Computed values

r2SCAN+rVV10 run on a C dangling bond (backed by three Si, a C adatom over a second-layer C) near the interface of nitrided SiO2 on the polar faces of 4H-SiC, 0.5 Å into the amorphous SiO2 from interface 1, the Si face, (0001), of 4H-SiC against nitrided SiO2, total charge 0, reaction: C• + H2 → C-H + H (remark: one path at one site in one model; the same calculation in HSE06 missed its lab check) finished: barrier for the forward reaction = 0.34 eV, reverse energy barrier = 0.31 eV, ΔE_rxn = 0.02 eV
r²SCAN run on an O vacancy near the interface of SiO2 on Si(001) (model 2), 5.0 Å into the amorphous SiO2 from interface 1, total charge 0, reaction: Si-Si + H2O → Si-OH + H-Si (remark: one path at one site in one model; may include a change elsewhere in the stack; not checked against measurements) finished: barrier for the forward reaction = 1.34 eV, reverse energy barrier = 3.01 eV, ΔE_rxn = -1.68 eV
HSE06 run on missing O atom near the interface of amorphous SiO₂ with amorphous InGaZnO₄, 1.2 Å into the amorphous InGaZnO4 from interface 2, total charge +1, reaction: H in the O vacancy → the vacancy + H on a nearby anion (remark: one path at one site in one model; not checked against measurements) finished: barrier for the forward reaction = 0.95 eV
r²SCAN run on a Si dangling bond (backed by three Si) near the interface of SiO2 on Si0.75Ge0.25(001) strained to Si, 0.8 Å into the Si0.75Ge0.25 from interface 2, total charge -1, reaction: Si-H + H in a bond of the channel → bare Si + H2 (remark: one path at one site in one model; the bonds that change differ from those named; the reactants have a lower arrangement; the same calculation in HSE06 missed its lab check) finished: barrier for the forward reaction = 0.80 eV